{"formula": "Zr2Zn3", "sg": "P4/mbm", "case": "(100) surface, 9.7 Å film", "xc": "DFT (r2SCAN)", "E_surf [J/m2]": 1.87}
{"formula": "V3C2", "sg": "Cmcm", "case": "(010) surface, 13.9 Å film", "xc": "PET-OMat-S (machine-learned potential)", "E_surf [J/m2]": 3.50}
{"formula": "rhombohedral Zr₂TiVC₄(112̄0) surface", "sg": "R3m, rhombohedral", "case": "7.9 Å thick layer", "xc": "DFT-PBEsol", "E_surf [J/m2]": 3.18}
{"formula": "monoclinic TlHClBr(010) surface", "sg": "Cm, monoclinic", "case": "10.0 Å thick layer", "xc": "DFT (r2SCAN)", "remark": "doubtful: it includes the strain energy of another functional's geometry", "E_surf [J/m2]": 0.07}
{"formula": "hexagonal Ti₃Nb₃Ge₂Si(101̄0) surface", "sg": "P6̄2m, hexagonal", "case": "5.9 Å thick layer", "xc": "r2SCAN+SOC", "E_surf [J/m2]": 2.40}
{"formula": "NbIr3", "sg": "P63/mmc", "case": "(10-10) surface, 9.6 Å film", "xc": "rev-vdW-DF2", "remark": "doubtful: it includes the strain energy of another functional's geometry", "E_surf [J/m2]": 3.31}
{"formula": "orthorhombic Ti₂NbAl₃(010) surface", "sg": "Cmmm, orthorhombic", "case": "11.9 Å thick layer", "xc": "PET-OMat-S (machine-learned potential)", "E_surf [J/m2]": 1.55}
{"formula": "orthorhombic MgHg₂Te₃(100) surface", "sg": "Imm2, orthorhombic", "case": "9.2 Å thick layer", "xc": "DFT-PBEsol", "E_surf [J/m2]": 0.22}
{"formula": "tetragonal LaRhPdIn₂(100) surface", "sg": "P4/nmm, tetragonal", "case": "9.1 Å thick layer", "xc": "DFT-PBEsol", "E_surf [J/m2]": 0.92}
{"formula": "rhombohedral Y₄C₂Te(112̄0) surface", "sg": "R3̄m, rhombohedral", "case": "5.5 Å thick layer", "xc": "DFT-PBEsol", "E_surf [J/m2]": 1.25}
{"formula": "ζ-V₄C₃(112̄0) surface", "case": "4.3 Å thick layer", "xc": "DFT (LDA)", "remark": "doubtful: it includes the strain energy of another functional's geometry", "E_surf [J/m2]": 3.83}
{"formula": "tetragonal Co₄Pt₄Ni(110) surface", "sg": "I4/mmm, tetragonal", "case": "11.2 Å thick layer", "xc": "hybrid DFT (HSE06)", "remark": "doubtful: it includes the strain energy of another functional's geometry", "E_surf [J/m2]": 1.19}
{"formula": "tetragonal Sc₃Rh₂Al(110) surface", "sg": "P4/mmm, tetragonal", "case": "6.8 Å thick layer", "xc": "hybrid DFT (HSE06)", "remark": "doubtful: it includes the strain energy of another functional's geometry", "E_surf [J/m2]": 1.62}
{"formula": "trigonal Pb₃SSe₂(112̄0) surface", "sg": "P3̄m1, trigonal", "case": "6.4 Å thick layer", "xc": "optB86b-vdW", "remark": "doubtful: it includes the strain energy of another functional's geometry", "E_surf [J/m2]": 0.73}
{"formula": "KNa2P", "sg": "Pmmn", "case": "(100) surface, 14.7 Å film", "xc": "HSE12", "remark": "doubtful: it includes the strain energy of another functional's geometry", "E_surf [J/m2]": 0.47}
{"formula": "2H-YCuO₂(112̄0) surface", "case": "8.8 Å thick layer", "xc": "hybrid DFT (HSE06)", "E_surf [J/m2]": 1.05}
{"formula": "rhombohedral Au₂AgZn₄(0001) surface", "sg": "R3̄m, rhombohedral", "case": "13.8 Å thick layer", "xc": "DFT-PBEsol", "E_surf [J/m2]": 0.96}
{"formula": "tetragonal YNi₄P₂(001) surface", "sg": "P4₂/mnm, tetragonal", "case": "7.1 Å thick layer", "xc": "DFT-PBEsol", "E_surf [J/m2]": 2.05}
{"formula": "baddeleyite-type TaNO(110) surface", "case": "3.5 Å thick layer", "xc": "DFT (r2SCAN)", "E_surf [J/m2]": 1.48}
{"formula": "tetragonal Zr₅Al₃(101) surface", "sg": "I4/mcm, tetragonal", "case": "12.0 Å thick layer", "xc": "hybrid DFT (HSE06)", "remark": "doubtful: it includes the strain energy of another functional's geometry", "E_surf [J/m2]": 1.77}
{"formula": "Pd8AgZn2", "sg": "C2/m", "case": "(100) surface, 6.5 Å film", "xc": "r2SCAN+SOC", "remark": "doubtful: it includes the strain energy of another functional's geometry", "E_surf [J/m2]": 1.69}
{"formula": "tetragonal Ca₃Mg₄La(110) surface", "sg": "P4/mmm, tetragonal", "case": "13.8 Å thick layer", "xc": "hybrid DFT (HSE06)", "remark": "doubtful: it includes the strain energy of another functional's geometry", "E_surf [J/m2]": 0.65}
{"formula": "tetragonal ScAuAg(110) surface", "sg": "I4mm, tetragonal", "case": "7.4 Å thick layer", "xc": "TM", "remark": "doubtful: it includes the strain energy of another functional's geometry", "E_surf [J/m2]": 1.45}
{"formula": "monoclinic SrCO₃(010) surface", "sg": "P2₁/m, monoclinic", "case": "5.1 Å thick layer", "xc": "DFT-PBEsol", "E_surf [J/m2]": 0.67}
{"formula": "orthorhombic ScNbP(001) surface", "sg": "Pnma, orthorhombic", "case": "12.3 Å thick layer", "xc": "DFT (r2SCAN)", "remark": "doubtful: it includes the strain energy of another functional's geometry", "E_surf [J/m2]": 1.93}
{"formula": "hexagonal Zr₃Ru₂NiGa₃(101̄0) surface", "sg": "P6̄2m, hexagonal", "case": "18.4 Å thick layer", "xc": "hybrid DFT (HSE06)", "remark": "doubtful: it includes the strain energy of another functional's geometry", "E_surf [J/m2]": 2.17}
{"formula": "monoclinic Au₆Sn₂Bi(001) surface", "sg": "C2/c, monoclinic", "case": "3.5 Å thick layer", "xc": "DFT (r2SCAN)", "E_surf [J/m2]": 0.63}
{"formula": "tetragonal LiAlSe₂(110) surface", "sg": "I4̄2d, tetragonal", "case": "6.2 Å thick layer", "xc": "PET-OMat-S (machine-learned potential)", "E_surf [J/m2]": 0.46}
{"formula": "orthorhombic Hf₂CrN₃(001) surface", "sg": "Immm, orthorhombic", "case": "13.8 Å thick layer", "xc": "PET-OMat-S (machine-learned potential)", "E_surf [J/m2]": 2.25}
{"formula": "tetragonal ScHfAu₄(110) surface", "sg": "P4/mmm, tetragonal", "case": "5.0 Å thick layer", "xc": "PET-OMAD-S (machine-learned potential)", "E_surf [J/m2]": 1.23}
{"formula": "monoclinic Fe₄ZnGa(100) surface", "sg": "C2/m, monoclinic", "case": "14.0 Å thick layer", "xc": "DFT-PBEsol", "E_surf [J/m2]": 2.72}
{"formula": "monoclinic OsRuP₄(110) surface", "sg": "P2/m, monoclinic", "case": "10.1 Å thick layer", "xc": "DFT-PBEsol", "E_surf [J/m2]": 1.81}